DFT results

crystal, space group, system, theory, remark, result
(110) surface of germanium with every outermost atom terminated by a single hydrogen atom, -, "etch step (*Ge)(*GeH)2GeH + H2(g) → (*GeH)2GeH2 + *GeH (H2 breaking the Ge-Ge back bond), A_cell = 1.36 nm²", r2SCAN+rVV10, -, zero-point energy correction to the barrier relative to the adsorbed reactant 0.03 eV; zero-point vibrational energy (ZPVE) contribution to the transition state energy relative to isolated reactants 0.06 eV; ΔZPE_ads (before reaction) 0.03 eV; ΔE_ZPE for forming the product from the separated reactants 0.13 eV
reaction Si2H6* → 2 SiH3* on Ni/Si-terminated NiSi(111) precovered with 1.9 Me-amd per nm², -, "1.54 nm² cell, Me-amd: N,N'-dimethylacetamidinate", harmonic transition-state theory on optB88-vdW//rev-vdW-DF2, "the same calculation in rev-vdW-DF2 missed its lab check on clean surfaces' barriers; the layer rearranges into a higher form than its reference, and a lower one may exist; the search may have missed a lower arrangement of the layer; the barrier may be far too high, as the top wasn't joined to the reactant; getting through the layer probably has a higher barrier; no saddle, as the path falls straight to the products", "log10(k_rev/s⁻¹) at 300 °C, per site at unit coverages -2.9"
Ga dangling bond with three N back-bonds plus an added O atom near the interface between SiO₂ and the polar faces of GaN, -, "0.7 Å from the SiO₂/Ga-face GaN(0001) interface (interface 1), on the GaN side", HSE06, "one site in one model; the site was built around H, so may be tight; a lower structure may be missing; the passivant also bonds to other atoms; not checked against measurements", "binding energy with respect to atomic O (positive = exothermic binding), q = +1 → +1 1.96 eV; binding energy with respect to atomic O (positive = exothermic binding), q = 0 → 0 4.01 eV; binding energy with respect to atomic O (positive = exothermic binding), q = -1 → -1 6.73 eV; Eb vs. free O atom (EF = EV of GaN, positive when bound) 1.96 eV; Eb vs. free O atom (EF = Ev + Eg/2 in GaN, > 0 if bound) 3.17 eV; binding energy with respect to free atomic oxygen for a Fermi level at the GaN conduction-band edge (positive means favourable) 6.17 eV"
tetragonal PbZr₀.₅Ti₀.₅O₃(001) thin film (space group P4mm) with rhodium (001) top and bottom electrodes shorted together, -, "film 17 cation planes thick, (Zr,Ti)O₂ termination, ordered-alloy model, Rh (fcc) strained to fit the film, abrupt monodomain interfaces", RPBE on r2SCAN+rVV10 geometries, not checked against measurements; the electrode is strained by up to 6.0%, out-of-plane E-field in the film (negative if depolarizing) -2.7 MV/cm
initially clean Al(100) with 3.1 O atoms added per nm², -, "recoil ejection of O from the surface, individual trajectory of oxygen recoiling perpendicularly outward from the very top of the slab, initial kinetic energy 10.07 eV, 3 O–Al bonds to the surface, 0 K, 1.27 nm² cell", r2SCAN molecular dynamics, -, elevation of O relative to its starting height at an elapsed time of 4.98 fs 0.54 Å; elevation of O relative to its starting height at an elapsed time of 10.54 fs 1.07 Å; elevation of O relative to its starting height at an elapsed time of 16.14 fs 1.51 Å; elevation of O relative to its starting height at an elapsed time of 24.48 fs 2.04 Å; elevation of O relative to its starting height at an elapsed time of 34.44 fs 2.57 Å; elevation of O relative to its starting height at an elapsed time of 44.01 fs 3.00 Å
single CuInP₂S₆-type layer of CuInP₂Se₆, -, "+1% isotropic in-plane strain, structural relaxation from a polar state, polarization directed upward", LDA, the same calculation in r2SCAN+rVV10 missed its lab check, "out-of-plane displacement of the mobile cation from the layer midplane, positive upward 1.299 Å"
reaction Rh(C2H4)2(Cp)* + O* → Rh(C2H4)2* + cyclo[CH(O)CHCHCHCH]* on Rh(100), -, -, RPBE//rev-vdW-DF2, "this method puts whole depositions too far uphill; an adsorbate's ring lies on the surface, and has nearly left its metal", "reaction energy relative to isolated adsorbed species, without coadsorbate interactions -0.73 eV"
solid C8H24B2N2 (SMILES CC(C)(C)[NH+]1[BH2-][NH+](C(C)(C)C)[BH2-]1), -, "molecular solid, Pbca (No. 61), 4 formula units per unit cell", rev-vdW-DF2, -, "crystal density 0.997 g/cm^3; minimum cell length 7.265 Å; length of the second-longest crystallographic axis 9.214 Å; max(a, b, c) 16.920 Å; lowest optical phonon frequency at q = 0 11 cm^-1"
an O vacancy holding two H in amorphous InGaZnO4 (cooled at 270 K/ps), -, mean over sites, HSE06 + transition-state theory with r2SCAN prefactors, a learned potential made the glass; not checked against measurements; in r2SCAN it would probably ionise first at some sites, "log10 of the per-second rate, lowest barrier, for 2 M–H → M–H + hydroxyl at charge 0 and 100 °C -2.4; log10 of the per-second rate, lowest barrier, for 2 M–H → M–H + hydroxyl at charge 0 and 250 °C 2.1; log10 of the per-second rate, lowest barrier, for 2 M–H → M–H + hydroxyl at charge 0 and 400 °C 4.7"
interstitial La in amorphous CaMgSi₂O₆, -, "q = +2, EF = Eg/2 above the VBM, average of the lowest-energy sites of all cells", HSE06 on r2SCAN geometries, not checked against measurements; a learned potential made the glass; charge or spin leaves the guest in some cells; an electronic state is unsure, incorporation energy relative to an isolated La atom -6.92 eV
a shorted capacitor of tetragonal (P4mm) PbZr0.5Ti0.5O3 (001) between TiC(001) electrodes, -, "17 cation planes thick, ending in (Zr,Ti)O2, ordered alloy, rock-salt TiC strained to fit the film, abrupt single-domain model", PBEsol on r2SCAN+rVV10 geometries, "the same calculation in HSE06 missed its lab check; the electrode is strained by up to 7.7%; carriers spilled into the film in r2SCAN+rVV10, so barriers and fields reflect a pinned band edge, not the interface", n-type Schottky barrier with polarisation pointing away from the interface 0.89 eV; conduction-band offset from the electrode Fermi level (P toward the interface) -0.20 eV; hole SBH at the interface on the tail side of the polarization vector 1.52 eV; p-type Schottky barrier with polarisation pointing towards the interface 2.61 eV
isolated Cr adatom at the A-type step (square microfacet) of Cu(111), -, -, RPBE, the same calculation in r2SCAN+rVV10 missed its lab check on barriers, "terrace hopping barrier, upper terrace 0.032 eV; barrier to adatom hopping along the ascending step edge, on the lower terrace side 0.201 eV; step-edge crossing barrier for a downward hop, referenced to the adatom at the upper edge 0.522 eV; ESB for a descending hop (descent transition state relative to terrace transition state) 0.506 eV; step-down diffusion barrier via atomic exchange, relative to the upper-edge site 0.405 eV; ΔEES for the exchange mechanism, ETS(descent) − ETS(terrace) 0.389 eV"
interstitial H near the interface of SiO2 on relaxed Si0.25Ge0.75(001), -, "8.6 Å inside Si₀.₂₅Ge₀.₇₅ from interface 1, neighbours 1 Ge + 1 Si (charge +1) and 1 Si (charge -1)", HSE06, one site in one model; this method missed its lab check, "isotropic hyperfine coupling constant A_iso of the 73Ge nucleus with the most spin density, charge state 0 -100.4 MHz"
Ti_3 adsorbed on pristine rutile TiO₂(110), -, "putative global minimum, unreacted with the surface", r2SCAN+rVV10, "this method missed its lab check; rests on an intact structure that is metastable against reacting with the surface; the flat form may be barely stable, or a saddle; depends on the slab's thickness", energy per atom relative to the bulk metal 0.00 eV; binding energy per atom relative to free atoms (positive = bound) 4.88 eV
Fe-substituted GaN in the rocksalt structure (Fe cation-site fraction 8.33%), -, "σ = 0, single SQS configuration, Ga₄₄Fe₄N₄₈", r2SCAN+rVV10, an electronic state is unsure, "cell volume per cation 18.72 Å3; total spin magnetic moment per cell, from a ferromagnetic starting configuration 20 μB"
SiC, "F4̄3m, no. 216", "tensile loading in the [221] direction, uniaxial stress state", r²SCAN, -, relative change in volume ΔV/V0 under 1% tensile strain 0.8 %; relative change in volume ΔV/V0 under 2.5% tensile strain 2.0 %; relative change in volume ΔV/V0 under 5% tensile strain 3.9 %; relative change in volume ΔV/V0 under 7.5% tensile strain 5.9 %; relative change in volume ΔV/V0 under 10% tensile strain 7.9 %; relative change in volume ΔV/V0 under 12.5% tensile strain 9.9 %